compound	case	functional	remark	isotropic ¹⁷O hyperfine coupling [MHz]	principal ¹⁷O hyperfine value (smallest in size) [MHz]	principal ¹⁷O hyperfine value (middle in size) [MHz]	principal ¹⁷O hyperfine value (largest in size) [MHz]
melt-quenched amorphous InGaZnO4 (quench rate 3 K/ps)	O atom (neighbours Ga at 1.90 Å (which has 3 O), Zn at 1.95 Å (4 O), Zn at 2.00 Å (4 O), Zn at 2.05 Å (4 O); 2.84 Å from the defect) at an O vacancy (charge +1; the missing O was bonded to 1 Ga and 3 Zn; nearest metals Ga at 1.9 Å, Zn at 2.1 Å, Zn at 2.8 Å, Zn at 3.1 Å and Ga at 3.3 Å)	r²SCAN	not checked against measurements; a learned potential made the glass; it may ionize in a larger cell; this form is never the stable one in HSE06	-64.8	-53.1	-53.3	-88.1